compound; case; method; remark; result
H interstitial in amorphous Ga-Zn-O (Ga:Zn = 1:1); -; HISS; "a learned potential made the glass; the activation energy is too high, to judge by measurements"; standard deviation over samples of the barrier to long-range migration out of the deepest site, charge state +1 0.14 eV
N2H4 on clean Rh(111); adsorbed without dissociation, 1.01/nm²; r²SCAN+rVV10; -; "shortest adsorbate–surface N–Rh distance 2.12 Å; largest change in d(N–N) from the free to the adsorbed molecule 0.033 Å; maximum change in N–H bond length upon adsorption 0.008 Å"